When BaSr2ZnTe4 (space group P2/m) is calculated with optB88-vdW, the average electron effective mass is 0.10 m_0.
When Rb2KAu3Sb2 (space group R-3m) is calculated with MACE-MPA-0 (machine-learned potential), the atomic volume is 34.3 Å3/atom.